{"compound": "amorphous multicomponent oxide with In, Ga and Zn cations in a mole ratio of 3:1:1", "system": "14 Zn atoms, quenched, defect-free, sample ID 7", "method": "HSE06 on r2SCAN geometries", "remark": "such values missed their lab check; a learned potential made the glass", "mean absolute ⁶⁷Zn quadrupolar coupling constant C_Q over all sites [MHz]": 23.0, "magnitude of the ⁶⁷Zn quadrupole coupling constant C_Q averaged over the 11 atoms with 4 O nearest neighbors [MHz]": 22.9, "magnitude of the ⁶⁷Zn quadrupole coupling constant C_Q averaged over the 3 atoms with 5 O nearest neighbors [MHz]": 23.3}